{"compound": "monoclinic Rb₂Se₅", "space_group": "C2/m", "method": "PBEsol", "lowest zone-centre optic mode frequency (negative when imaginary) [1/cm]": 40.76}
{"compound": "orthorhombic Co₅Al₆", "space_group": "Immm", "method": "PET-OMat-S (machine-learned potential)", "lowest zone-centre optic mode frequency (negative when imaginary) [1/cm]": 147.0}
{"compound": "tetragonal AgIn₂BiSe₂", "space_group": "I4̄m2", "method": "PBEsol", "lowest zone-centre optic mode frequency (negative when imaginary) [1/cm]": 20.05}
{"compound": "monoclinic C₁₀H₂Cl₂O₂S₂", "space_group": "P2₁/c", "method": "rVV10", "lowest zone-centre optic mode frequency (negative when imaginary) [1/cm]": 15.77}
{"compound": "tetragonal ordered Hg₀.₂₅Zn₀.₇₅Se", "space_group": "P4̄m2", "method": "PBEsol", "lowest zone-centre optic mode frequency (negative when imaginary) [1/cm]": 29.35}
{"compound": "cubic ordered V₃Sn₀.₅Ge₀.₅", "space_group": "Pm3̄", "method": "HISS", "lowest zone-centre optic mode frequency (negative when imaginary) [1/cm]": 124.1}
{"compound": "cubic ScNi₂", "space_group": "Fd3̄m", "method": "AM05", "lowest zone-centre optic mode frequency (negative when imaginary) [1/cm]": 128.9}
{"compound": "tetragonal MgPdPtGe₂", "space_group": "I4̄m2", "method": "MACE-MPA-0 (machine-learned potential)", "lowest zone-centre optic mode frequency (negative when imaginary) [1/cm]": 28.21}
{"compound": "tetragonal YSi₂", "space_group": "I4₁/amd", "system": "on the lattice of USi2", "method": "PET-OMat-S (machine-learned potential)", "lowest zone-centre optic mode frequency (negative when imaginary) [1/cm]": 120.9}
{"compound": "Zr5GaCd2", "space_group": "I4/mcm", "method": "PET-OMat-S (machine-learned potential)", "lowest zone-centre optic mode frequency (negative when imaginary) [1/cm]": -27.70}
{"compound": "monoclinic ordered Mg₀.₄Cd₀.₄Zn₀.₂Se", "space_group": "Cm", "method": "MACE-MPA-0 (machine-learned potential)", "lowest zone-centre optic mode frequency (negative when imaginary) [1/cm]": 38.61}
{"compound": "triclinic C₃F₆", "space_group": "P1̄", "system": "at 4 GPa", "method": "r2SCAN+D3(BJ)", "lowest zone-centre optic mode frequency (negative when imaginary) [1/cm]": 59.41}
{"compound": "trigonal Cu₂HfP₂", "space_group": "P3̄m1", "system": "-0.5% biaxial strain in the (0001) plane", "method": "PBEsol", "lowest zone-centre optic mode frequency (negative when imaginary) [1/cm]": 117.1}
{"compound": "orthorhombic Cd₃SSeTe", "space_group": "Imm2", "method": "PBEsol", "lowest zone-centre optic mode frequency (negative when imaginary) [1/cm]": 32.24}
{"compound": "Ta5W2", "space_group": "C2/m", "method": "MACE-MPA-0 (machine-learned potential)", "lowest zone-centre optic mode frequency (negative when imaginary) [1/cm]": 92.87}
{"compound": "Sc2Ti2ReAl3", "space_group": "I-4m2", "method": "PET-OMat-S (machine-learned potential)", "lowest zone-centre optic mode frequency (negative when imaginary) [1/cm]": 108.0}
{"compound": "hexagonal KPuCO₅", "space_group": "P6₃/mmc", "method": "r2SCAN", "remark": "doubtful", "lowest zone-centre optic mode frequency (negative when imaginary) [1/cm]": 47.97}
{"compound": "monoclinic Pb₃O₂Br₂", "space_group": "C2/m", "method": "PBEsol", "lowest zone-centre optic mode frequency (negative when imaginary) [1/cm]": -53.84, "orientationally averaged electronic relative permittivity ε_r,∞": 6.657, "zero-frequency electronic refractive index (directional average)": 2.580}
{"compound": "tetragonal Co₈Ni", "space_group": "I4/mmm", "method": "MACE-MPA-0 (machine-learned potential)", "lowest zone-centre optic mode frequency (negative when imaginary) [1/cm]": 161.8}
{"compound": "hexagonal FeMg₆Ge₂", "space_group": "P6̄2m", "method": "MACE-MPA-0 (machine-learned potential)", "lowest zone-centre optic mode frequency (negative when imaginary) [1/cm]": 58.79}
{"compound": "Ba2MnIn2O6", "space_group": "R-3m", "method": "SevenNet-l3i5 (machine-learned potential)", "lowest zone-centre optic mode frequency (negative when imaginary) [1/cm]": -153.3}
{"compound": "cubic SrMg₂La", "space_group": "Fm3̄m", "method": "SOGGA", "lowest zone-centre optic mode frequency (negative when imaginary) [1/cm]": 110.2}
{"compound": "rhombohedral Sn₃CuNi₂", "space_group": "R3̄c", "method": "SevenNet-l3i5 (machine-learned potential)", "lowest zone-centre optic mode frequency (negative when imaginary) [1/cm]": 44.63}
{"compound": "TiNb5Ir2", "space_group": "P-4m2", "method": "SevenNet-l3i5 (machine-learned potential)", "lowest zone-centre optic mode frequency (negative when imaginary) [1/cm]": 55.66}
{"compound": "TiGaCl6", "space_group": "R-3", "method": "r2SCAN", "lowest zone-centre optic mode frequency (negative when imaginary) [1/cm]": 84.55}
{"compound": "orthorhombic AuZnGa₂", "space_group": "Cmcm", "method": "PET-MAD-S 1.6 (machine-learned potential)", "lowest zone-centre optic mode frequency (negative when imaginary) [1/cm]": 45.41}
{"compound": "Al2PAs", "space_group": "P-4m2", "method": "PBEsol", "lowest zone-centre optic mode frequency (negative when imaginary) [1/cm]": 114.0}
{"compound": "C36H22Br3N10", "space_group": "P-1", "system": "at 0.5 GPa", "method": "rVV10", "lowest zone-centre optic mode frequency (negative when imaginary) [1/cm]": 27.10}
{"compound": "tetragonal Cu₃AlS₄", "space_group": "I4̄2m", "method": "MACE-MPA-0 (machine-learned potential)", "lowest zone-centre optic mode frequency (negative when imaginary) [1/cm]": 88.37}
{"compound": "GeHf5N8", "space_group": "F-43m", "method": "PET-OMAD-S (machine-learned potential)", "lowest zone-centre optic mode frequency (negative when imaginary) [1/cm]": 66.37}
{"compound": "tetragonal Ag₂GaO₄", "space_group": "I4₁/a", "method": "MACE-MPA-0 (machine-learned potential)", "lowest zone-centre optic mode frequency (negative when imaginary) [1/cm]": -67.09}
{"compound": "PdAu6In", "space_group": "I4/mmm", "method": "PBEsol", "lowest zone-centre optic mode frequency (negative when imaginary) [1/cm]": 49.87}